DFT results

Calculations on C13H6F5N (P-1, #2) with r²SCAN+rVV10 shifted to the HSE06 gap yield an Abbe number V_d of 7.8.
Calculations on Ag5Mg3F12 (P-62m, #189) with r2SCAN meta-GGA yield a magnetic ordering (Curie) temperature of 28 K, a mean-field estimate of the ordering temperature of 50 K, a T_CW of 50 K, a magnon bandwidth W of 386 meV, a spin-wave stiffness of 199 meV Å² and an exchange stiffness constant of 0.25 pJ/m.
With r2SCAN meta-GGA, we obtain for Ba2PtAl2 (R-3m, #166) a net magnetization of 0.00 Bohr magnetons per atom.
Calculations on interstitial B in B2AsP (P-4m2) (in the growth that favours it most) with r²SCAN with HSE06 band edges (remark: further charges may be stable) yield a defect formation energy ΔH_D,q (q = +1, E_F = E_V) of 4.48 eV, a defect formation energy ΔH_D,q (q = 0, E_F = E_V) of 5.18 eV, a defect formation energy ΔH_D,q (q = -1, E_F = E_V) of 6.43 eV and a defect formation energy ΔH_D,q (q = -2, E_F = E_V) of 8.99 eV.
With r2SCAN meta-GGA, we obtain for TixSi1−xO2 (x = 0.7)/InAlAs2 (remark: a learned potential made the glass; this method failed its lab check) a dielectric layer mass density of 2.544 g/cm^3 and an optical dielectric constant of the insulator of 3.260.
With r²SCAN+rVV10, we obtain for CdGa4Sb4Se (R3m, #160) a one-dimensional rms displacement of Cd atoms at 298 K of 0.137 Å, a one-dimensional rms displacement of Ga atoms at 298 K of 0.113 Å, a one-dimensional rms displacement of Sb atoms at 298 K of 0.106 Å and a one-dimensional rms displacement of Se atoms at 298 K of 0.117 Å.
Calculations on electrons in Ca4BiSbS (I4mm) with HSE06 + SOC yield a 900 K Seebeck coefficient when doped to 1e+18 carriers per cubic centimeter of -589 μV/K, a 900 K Seebeck coefficient when doped to 1e+19 carriers per cubic centimeter of -400 μV/K, a 900 K Seebeck coefficient when doped to 1e+20 carriers per cubic centimeter of -225 μV/K and a 900 K Seebeck coefficient when doped to 1e+21 carriers per cubic centimeter of -101 μV/K.
With r2SCAN meta-GGA, we obtain for SrIr6In12 (R-3m, #166) an EFG tensor eigenvalue V_zz for Ir of 4.78 ×10²¹ V/m² and an Ir quadrupolar asymmetry parameter η_Q of 0.50.
Calculations on Cl_{O} in PbTi2O6 (C2/m, #12) (4i site at (0.35, 0, 0.89)) with r²SCAN with HSE06 band edges (remark: further charges may be stable) yield an ε(0/+) − E_v of 2.21 eV.
With r²SCAN + SOC, we obtain for MnRuRhGa (F-43m, #216) an orbital magnetic moment of manganese with spins along [1 −1 1] of 0.028 μB, an orbital magnetic moment of ruthenium with spins along [1 −1 1] of -0.030 μB, an orbital magnetic moment of manganese with spins along [110] of 0.029 μB, an orbital magnetic moment of ruthenium with spins along [110] of -0.009 μB and an orbital magnetic moment of rhodium with spins along [110] of 0.005 μB.
Calculations on Ti3CrIr2 (Cmmm, #65) with r2SCAN meta-GGA yield an EFG tensor eigenvalue V_zz for Ir of 14.2 ×10²¹ V/m² and an Ir quadrupolar asymmetry parameter η_Q of 0.08.
Calculations on Mg_{Ga} in Na8Ga2O7 (P21/c, #14) (Wyck. 4e, frac. coords 0.19 0.72 0.15, defect's lowest-energy growth limit) with r²SCAN with HSE06 band edges (remark: further charges may be stable) yield a defect formation energy ΔH_D,q (q = 0, E_F = E_V) of 0.58 eV.
Calculations on Nb_{Ti} in TiSnO3 (P21/m, #11) (at the chemical potential limit most favorable to the defect) with r²SCAN+rVV10 with HSE06 band edges yield a defect formation energy E^f for a mid-gap Fermi level of 0.41 eV.
Calculations on iridium-193 Mössbauer spectra of TaMnIr2 (I4/mmm, #139) with r2SCAN meta-GGA yield a QS(Ir) of 1.13 mm/s, an EFG tensor eigenvalue V_zz for Ir of 7.33 ×10²¹ V/m² and an Ir quadrupolar asymmetry parameter η_Q of 0.10.
Calculations on a lead (111) coating on rock salt-structured barium oxide (001) with r²SCAN+rVV10 yield a separation between the metal and substrate slabs of 3.17 Å.
With r²SCAN+rVV10, we obtain for a titanium nitride (001) coating on Zr-terminated orthorhombic perovskite-structured calcium zirconate (010) (remark: this method failed a lab check: a work of adhesion's change between two substrates) a wetting angle of 66 degrees.